Relaxed structures from a DFT study of RuCl4 adsorbed on Al-terminated RuAl(100) precovered with 22.3 Ru per nm²

They can include metastable forms and reference structures, such as a clean host or a free molecule. Learned potentials proposed many of the starting structures, and made any amorphous part.

A slab (Al48Cl4Ru61, net moment 0.2 μB), relaxed in rev-vdW-DF2 with the first 48 atoms held:
113
Lattice="10.7907 0 0 -4.1503 9.9606 0 0 0 27.5" pbc="T T F"
Al 0 0 6
Al 4.15 0.83 6
Al 8.3 1.66 6
Al 1.66 2.49 6
Al 5.81 3.32 6
Al -0.83 4.15 6
Al 3.32 4.98 6
Al 7.471 5.81 6
Al 0.83 6.64 6
Al 4.98 7.471 6
Al -1.66 8.3 6
Al 2.49 9.131 6
Ru 2.075 0.415 7.496
Ru 6.225 1.245 7.496
Ru -0.415 2.075 7.496
Ru 3.735 2.905 7.496
Ru 7.886 3.735 7.496
Ru 1.245 4.565 7.496
Ru 5.395 5.395 7.496
Ru -1.245 6.225 7.496
Ru 2.905 7.056 7.496
Ru 7.055 7.886 7.496
Ru 0.415 8.716 7.496
Ru 4.565 9.546 7.496
Al 0 0 8.993
Al 4.15 0.83 8.993
Al 8.3 1.66 8.993
Al 1.66 2.49 8.993
Al 5.81 3.32 8.993
Al -0.83 4.15 8.993
Al 3.32 4.98 8.993
Al 7.471 5.81 8.993
Al 0.83 6.64 8.993
Al 4.98 7.471 8.993
Al -1.66 8.3 8.993
Al 2.49 9.131 8.993
Ru 2.075 0.415 10.489
Ru 6.225 1.245 10.489
Ru -0.415 2.075 10.489
Ru 3.735 2.905 10.489
Ru 7.886 3.735 10.489
Ru 1.245 4.565 10.489
Ru 5.395 5.395 10.489
Ru -1.245 6.225 10.489
Ru 2.905 7.056 10.489
Ru 7.055 7.886 10.489
Ru 0.415 8.716 10.489
Ru 4.565 9.546 10.489
Al 7.479 5.807 11.944
Al 10.788 -0.001 11.984
Al 4.117 0.854 11.979
Al 8.31 1.648 11.967
Al 1.666 2.488 11.996
Al 5.8 3.326 11.967
Al -0.788 4.126 11.971
Al 3.32 4.982 11.983
Al 0.841 6.636 11.968
Al 4.973 7.475 11.958
Al -1.673 8.306 11.967
Al 2.478 9.139 11.955
Ru 7.931 3.726 13.438
Ru -1.22 6.19 13.448
Ru 2.055 0.416 13.538
Ru 6.185 1.26 13.462
Ru -0.394 2.053 13.535
Ru 3.732 2.925 13.545
Ru 1.277 4.559 13.534
Ru 5.421 5.41 13.467
Ru 2.899 7.088 13.479
Ru 7.044 7.857 13.466
Ru 0.38 8.748 13.461
Ru 4.531 9.537 13.482
Al 8.254 1.674 14.828
Al 5.88 3.346 14.836
Al 7.552 5.746 14.834
Al 0.811 6.679 14.836
Al -1.669 8.244 14.832
Al -0.775 4.115 14.942
Al 3.398 5.092 14.901
Al 4.971 7.47 14.902
Al 2.372 9.191 14.867
Al 6.574 9.843 14.905
Al 4.113 0.857 14.974
Al 1.675 2.482 14.984
Ru -0.569 1.835 16.53
Ru 5.686 5.329 16.538
Ru -1.176 6.215 16.52
Ru 2.706 7.254 16.535
Ru 7.201 7.661 16.511
Ru 4.278 9.64 16.483
Ru 1.891 0.108 16.597
Ru 6.274 1.429 16.58
Ru 3.946 3.192 16.564
Ru 7.939 3.649 16.59
Ru 1.454 4.818 16.575
Ru 0.235 8.629 16.575
Ru 1.707 2.473 17.515
Ru 4.94 7.497 17.64
Ru 3.988 0.953 17.657
Ru -0.621 4.04 17.763
Ru 3.562 5.246 18.004
Ru 6.394 9.703 17.96
Ru 7.718 5.696 18.148
Ru 0.798 6.721 18.129
Ru 2.236 9.28 18.063
Ru 8.286 1.562 18.159
Ru 5.933 3.44 18.165
Ru -1.735 8.054 18.178
Ru 5.13 8.025 19.951
Cl 9.692 0.464 20.095
Cl 7.478 7.258 20.051
Cl 4.423 5.737 20.179
Cl 2.821 8.599 20.231

A slab (Al48Cl4Ru61), relaxed in rev-vdW-DF2 with the first 48 atoms held:
113
Lattice="10.7907 0 0 -4.1503 9.9606 0 0 0 27.5" pbc="T T F"
Al 0 0 6
Al 4.15 0.83 6
Al 8.3 1.66 6
Al 1.66 2.49 6
Al 5.81 3.32 6
Al -0.83 4.15 6
Al 3.32 4.98 6
Al 7.471 5.81 6
Al 0.83 6.64 6
Al 4.98 7.471 6
Al -1.66 8.3 6
Al 2.49 9.131 6
Ru 2.075 0.415 7.496
Ru 6.225 1.245 7.496
Ru -0.415 2.075 7.496
Ru 3.735 2.905 7.496
Ru 7.886 3.735 7.496
Ru 1.245 4.565 7.496
Ru 5.395 5.395 7.496
Ru -1.245 6.225 7.496
Ru 2.905 7.056 7.496
Ru 7.055 7.886 7.496
Ru 0.415 8.716 7.496
Ru 4.565 9.546 7.496
Al 0 0 8.993
Al 4.15 0.83 8.993
Al 8.3 1.66 8.993
Al 1.66 2.49 8.993
Al 5.81 3.32 8.993
Al -0.83 4.15 8.993
Al 3.32 4.98 8.993
Al 7.471 5.81 8.993
Al 0.83 6.64 8.993
Al 4.98 7.471 8.993
Al -1.66 8.3 8.993
Al 2.49 9.131 8.993
Ru 2.075 0.415 10.489
Ru 6.225 1.245 10.489
Ru -0.415 2.075 10.489
Ru 3.735 2.905 10.489
Ru 7.886 3.735 10.489
Ru 1.245 4.565 10.489
Ru 5.395 5.395 10.489
Ru -1.245 6.225 10.489
Ru 2.905 7.056 10.489
Ru 7.055 7.886 10.489
Ru 0.415 8.716 10.489
Ru 4.565 9.546 10.489
Al 4.115 0.856 11.935
Al 2.529 9.107 11.936
Al -0.001 -0.001 11.984
Al 8.327 1.658 11.964
Al 1.634 2.508 11.983
Al 5.798 3.343 11.964
Al -0.82 4.144 11.985
Al 3.319 4.979 11.983
Al 7.46 5.819 11.986
Al 0.842 6.613 11.964
Al 5.007 7.455 11.984
Al -1.689 8.301 11.964
Ru 6.214 1.227 13.382
Ru 0.43 8.734 13.376
Ru 2.045 0.449 13.49
Ru 3.691 2.92 13.489
Ru 7.889 3.744 13.486
Ru -1.252 6.217 13.485
Ru 2.95 7.04 13.49
Ru 4.597 9.512 13.491
Ru -0.432 2.084 13.554
Ru 1.232 4.574 13.561
Ru 5.407 5.384 13.554
Ru 7.07 7.88 13.563
Al 4.163 0.82 14.781
Al 8.214 1.62 14.797
Al 5.802 3.227 14.797
Al 0.841 6.733 14.789
Al -1.572 8.345 14.787
Al 2.481 9.134 14.787
Al -0.003 0.011 14.955
Al 1.604 2.518 14.976
Al -0.885 4.185 14.967
Al 3.324 4.976 14.954
Al 7.516 5.777 14.968
Al 5.03 7.432 14.978
Ru 6.182 1.18 16.436
Ru 2.282 0.36 16.53
Ru 3.833 2.746 16.517
Ru 2.788 7.205 16.534
Ru 0.451 8.757 16.458
Ru 4.389 9.579 16.52
Ru -0.814 2.003 16.574
Ru 7.682 3.448 16.617
Ru 1.173 4.942 16.556
Ru 5.455 5.005 16.576
Ru -1.046 6.522 16.57
Ru 7.442 7.98 16.555
Ru 1.477 2.589 17.506
Ru 5.162 7.348 17.509
Ru -0.96 4.245 17.633
Ru 7.587 5.746 17.619
Ru 0.013 0.016 17.708
Ru 3.307 4.963 17.731
Ru 4.286 0.727 18.062
Ru 2.354 9.209 18.059
Ru 7.995 1.459 18.206
Ru 5.729 2.966 18.205
Ru 0.908 6.944 18.222
Ru -1.394 8.487 18.227
Cl 7.425 0.079 20.234
Cl 4.694 1.901 20.236
Ru 0.9 9.434 20.197
Cl 1.33 7.119 20.52
Cl -1.401 8.94 20.525

A slab (Al48Cl4Ru61, net moment 5.5 μB), relaxed in rev-vdW-DF2 with the first 48 atoms held:
113
Lattice="10.7907 0 0 -4.1503 9.9606 0 0 0 27.5" pbc="T T F"
Al 0 0 6
Al 4.15 0.83 6
Al 8.3 1.66 6
Al 1.66 2.49 6
Al 5.81 3.32 6
Al -0.83 4.15 6
Al 3.32 4.98 6
Al 7.471 5.81 6
Al 0.83 6.64 6
Al 4.98 7.471 6
Al -1.66 8.3 6
Al 2.49 9.131 6
Ru 2.075 0.415 7.496
Ru 6.225 1.245 7.496
Ru -0.415 2.075 7.496
Ru 3.735 2.905 7.496
Ru 7.886 3.735 7.496
Ru 1.245 4.565 7.496
Ru 5.395 5.395 7.496
Ru -1.245 6.225 7.496
Ru 2.905 7.056 7.496
Ru 7.055 7.886 7.496
Ru 0.415 8.716 7.496
Ru 4.565 9.546 7.496
Al 0 0 8.993
Al 4.15 0.83 8.993
Al 8.3 1.66 8.993
Al 1.66 2.49 8.993
Al 5.81 3.32 8.993
Al -0.83 4.15 8.993
Al 3.32 4.98 8.993
Al 7.471 5.81 8.993
Al 0.83 6.64 8.993
Al 4.98 7.471 8.993
Al -1.66 8.3 8.993
Al 2.49 9.131 8.993
Ru 2.075 0.415 10.489
Ru 6.225 1.245 10.489
Ru -0.415 2.075 10.489
Ru 3.735 2.905 10.489
Ru 7.886 3.735 10.489
Ru 1.245 4.565 10.489
Ru 5.395 5.395 10.489
Ru -1.245 6.225 10.489
Ru 2.905 7.056 10.489
Ru 7.055 7.886 10.489
Ru 0.415 8.716 10.489
Ru 4.565 9.546 10.489
Al 4.146 0.834 11.969
Al 8.301 1.66 11.969
Al 1.663 2.486 11.969
Al 5.807 3.322 11.97
Al -0.831 4.149 11.968
Al 3.322 4.979 11.97
Al 7.465 5.812 11.969
Al 0.83 6.64 11.972
Al 4.985 7.469 11.969
Al -1.662 8.302 11.97
Al 2.491 9.132 11.968
Al -4.148 9.959 11.97
Ru 2.074 0.415 13.493
Ru 6.221 1.247 13.481
Ru -0.411 2.074 13.483
Ru 3.735 2.906 13.493
Ru 7.882 3.739 13.481
Ru 1.246 4.557 13.479
Ru 5.394 5.395 13.493
Ru -1.253 6.223 13.478
Ru 2.913 7.058 13.479
Ru 7.055 7.886 13.493
Ru 0.414 8.724 13.478
Ru 4.568 9.543 13.483
Al 10.78 0.008 14.904
Al 4.151 0.839 14.907
Al 8.299 1.661 14.879
Al 1.658 2.482 14.909
Al 5.821 3.313 14.901
Al -0.832 4.149 14.888
Al 3.311 4.986 14.892
Al 7.463 5.806 14.907
Al 0.829 6.641 14.869
Al 4.987 7.475 14.91
Al -1.651 8.295 14.89
Al 2.491 9.133 14.888
Ru 2.072 0.371 16.549
Ru 6.256 1.221 16.545
Ru -0.451 2.103 16.546
Ru 3.741 2.948 16.549
Ru 7.92 3.716 16.545
Ru 1.232 4.577 16.529
Ru 5.359 5.374 16.549
Ru -1.235 6.218 16.524
Ru 2.889 7.063 16.529
Ru 7.095 7.906 16.549
Ru 0.427 8.709 16.524
Ru 4.526 9.568 16.546
Ru 10.777 0.009 17.994
Ru 4.15 0.846 17.971
Ru 8.298 1.662 18.046
Ru 1.66 2.473 17.967
Ru 5.824 3.311 17.999
Ru 7.456 5.804 17.971
Ru 0.824 6.644 17.997
Ru 4.996 7.478 17.967
Ru -0.831 4.155 18.078
Ru 3.303 4.992 18.072
Ru -1.64 8.287 18.071
Ru 2.486 9.13 18.079
Cl -0.496 4.652 20.342
Cl 2.821 5.314 20.34
Ru 0.83 6.641 20.284
Cl -1.16 7.968 20.343
Cl 2.156 8.63 20.342

A slab (Al48Cl4Ru61, net moment 0.9 μB), relaxed in rev-vdW-DF2 with the first 48 atoms held:
113
Lattice="10.7907 0 0 -4.1503 9.9606 0 0 0 27.5" pbc="T T F"
Al 0 0 6
Al 4.15 0.83 6
Al 8.3 1.66 6
Al 1.66 2.49 6
Al 5.81 3.32 6
Al -0.83 4.15 6
Al 3.32 4.98 6
Al 7.471 5.81 6
Al 0.83 6.64 6
Al 4.98 7.471 6
Al -1.66 8.3 6
Al 2.49 9.131 6
Ru 2.075 0.415 7.496
Ru 6.225 1.245 7.496
Ru -0.415 2.075 7.496
Ru 3.735 2.905 7.496
Ru 7.886 3.735 7.496
Ru 1.245 4.565 7.496
Ru 5.395 5.395 7.496
Ru -1.245 6.225 7.496
Ru 2.905 7.056 7.496
Ru 7.055 7.886 7.496
Ru 0.415 8.716 7.496
Ru 4.565 9.546 7.496
Al 0 0 8.993
Al 4.15 0.83 8.993
Al 8.3 1.66 8.993
Al 1.66 2.49 8.993
Al 5.81 3.32 8.993
Al -0.83 4.15 8.993
Al 3.32 4.98 8.993
Al 7.471 5.81 8.993
Al 0.83 6.64 8.993
Al 4.98 7.471 8.993
Al -1.66 8.3 8.993
Al 2.49 9.131 8.993
Ru 2.075 0.415 10.489
Ru 6.225 1.245 10.489
Ru -0.415 2.075 10.489
Ru 3.735 2.905 10.489
Ru 7.886 3.735 10.489
Ru 1.245 4.565 10.489
Ru 5.395 5.395 10.489
Ru -1.245 6.225 10.489
Ru 2.905 7.056 10.489
Ru 7.055 7.886 10.489
Ru 0.415 8.716 10.489
Ru 4.565 9.546 10.489
Al 4.152 0.834 11.982
Al 8.309 1.65 11.951
Al 1.675 2.487 11.967
Al 5.809 3.318 11.956
Al -0.84 4.158 11.968
Al 3.307 4.984 11.951
Al 7.47 5.81 11.982
Al 0.792 6.662 11.976
Al 4.991 7.464 11.968
Al -1.661 8.299 11.995
Al 2.482 9.143 11.967
Al -4.116 9.934 11.976
Ru -0.385 2.042 13.447
Ru 2.863 7.071 13.447
Ru 2.104 0.409 13.535
Ru 6.249 1.263 13.477
Ru 3.742 2.933 13.477
Ru 7.88 3.703 13.47
Ru 1.216 4.599 13.46
Ru 5.367 5.378 13.47
Ru -1.274 6.231 13.541
Ru 7.072 7.861 13.541
Ru 0.398 8.74 13.535
Ru 4.608 9.532 13.46
Al 8.399 1.615 14.847
Al 1.657 2.529 14.827
Al -0.837 4.094 14.832
Al 3.241 5.054 14.847
Al 4.931 7.442 14.832
Al 2.527 9.142 14.827
Al 4.222 0.938 14.922
Al 5.812 3.322 14.92
Al 7.39 5.69 14.9
Al 0.78 6.687 14.95
Al -1.653 8.311 14.999
Al -4.088 9.933 14.95
Ru 6.512 1.173 16.51
Ru 3.559 3.142 16.51
Ru 1.131 4.537 16.487
Ru 4.583 9.43 16.487
Ru 2.232 0.707 16.599
Ru -0.272 2.117 16.568
Ru 8.064 3.517 16.559
Ru 5.125 5.476 16.559
Ru -1.468 5.951 16.572
Ru 2.889 7.204 16.568
Ru 6.888 7.574 16.572
Ru 0.624 8.973 16.599
Ru -1.668 8.288 17.526
Ru 5.797 3.299 17.664
Ru 0.628 6.733 17.697
Ru -3.987 9.81 17.697
Ru 4.341 1.117 17.956
Ru 7.256 5.488 18.044
Ru 8.559 1.46 18.09
Ru -0.811 4.049 18.125
Ru 3.036 5.142 18.09
Ru 4.88 7.449 18.125
Ru 1.698 2.742 18.169
Ru 2.708 9.262 18.169
Ru 5.356 2.639 19.978
Cl 7.262 1.155 20.077
Cl 3.255 3.828 20.077
Cl 4.049 0.678 20.228
Cl 6.693 4.642 20.212

A slab (Al48Ru60, net moment 3.1 μB), relaxed in rev-vdW-DF2 with the first 48 atoms held:
108
Lattice="10.7907 0 0 -4.1503 9.9606 0 0 0 27.5" pbc="T T F"
Al 0 0 6
Al 4.15 0.83 6
Al 8.3 1.66 6
Al 1.66 2.49 6
Al 5.81 3.32 6
Al -0.83 4.15 6
Al 3.32 4.98 6
Al 7.471 5.81 6
Al 0.83 6.64 6
Al 4.98 7.471 6
Al -1.66 8.3 6
Al 2.49 9.131 6
Ru 2.075 0.415 7.496
Ru 6.225 1.245 7.496
Ru -0.415 2.075 7.496
Ru 3.735 2.905 7.496
Ru 7.886 3.735 7.496
Ru 1.245 4.565 7.496
Ru 5.395 5.395 7.496
Ru -1.245 6.225 7.496
Ru 2.905 7.056 7.496
Ru 7.055 7.886 7.496
Ru 0.415 8.716 7.496
Ru 4.565 9.546 7.496
Al 0 0 8.993
Al 4.15 0.83 8.993
Al 8.3 1.66 8.993
Al 1.66 2.49 8.993
Al 5.81 3.32 8.993
Al -0.83 4.15 8.993
Al 3.32 4.98 8.993
Al 7.471 5.81 8.993
Al 0.83 6.64 8.993
Al 4.98 7.471 8.993
Al -1.66 8.3 8.993
Al 2.49 9.131 8.993
Ru 2.075 0.415 10.489
Ru 6.225 1.245 10.489
Ru -0.415 2.075 10.489
Ru 3.735 2.905 10.489
Ru 7.886 3.735 10.489
Ru 1.245 4.565 10.489
Ru 5.395 5.395 10.489
Ru -1.245 6.225 10.489
Ru 2.905 7.056 10.489
Ru 7.055 7.886 10.489
Ru 0.415 8.716 10.489
Ru 4.565 9.546 10.489
Al 4.133 0.842 11.942
Al 0.001 0.007 11.986
Al 8.33 1.656 11.966
Al 1.642 2.502 11.975
Al 5.795 3.338 11.964
Al -0.832 4.152 11.97
Al 3.314 4.976 11.986
Al 7.442 5.83 11.99
Al 0.845 6.615 11.966
Al 5.001 7.457 11.992
Al -1.683 8.308 11.964
Al 2.534 9.101 11.95
Ru 6.246 1.215 13.394
Ru 0.451 8.708 13.394
Ru 2.061 0.447 13.487
Ru -0.422 2.106 13.528
Ru 3.7 2.906 13.487
Ru 7.87 3.748 13.465
Ru 1.214 4.56 13.528
Ru -1.263 6.235 13.465
Ru 2.944 7.026 13.509
Ru 4.607 9.521 13.51
Ru 5.375 5.386 13.561
Ru 7.056 7.908 13.561
Al 4.204 0.794 14.762
Al 8.265 1.641 14.832
Al 5.798 3.224 14.79
Al 0.834 6.68 14.832
Al -1.576 8.349 14.79
Al 2.531 9.103 14.833
Al -0.938 4.222 14.913
Al 7.474 5.808 14.94
Al 0.019 0.092 14.962
Al 1.628 2.511 14.968
Al 3.242 4.928 14.962
Al 5.02 7.444 15.002
Ru 2.391 0.334 16.542
Ru 6.23 1.143 16.454
Ru 3.932 2.645 16.542
Ru 7.662 3.526 16.538
Ru -1.138 6.512 16.538
Ru 0.511 8.751 16.454
Ru -0.718 2.268 16.608
Ru 0.951 4.771 16.608
Ru 5.319 5.014 16.574
Ru 2.814 7.053 16.588
Ru 7.377 8.102 16.574
Ru 4.533 9.63 16.588
Ru 1.631 2.509 17.534
Ru 7.399 5.858 17.554
Ru 5.15 7.357 17.569
Ru 0.156 0.247 17.717
Ru 3.152 4.741 17.717
Ru -1.187 4.389 17.93
Ru 2.47 9.144 18.042
Ru 8.073 1.611 18.121
Ru 0.787 6.868 18.122
Ru 4.368 0.685 18.153
Ru 5.799 2.947 18.211
Ru -1.321 8.454 18.211
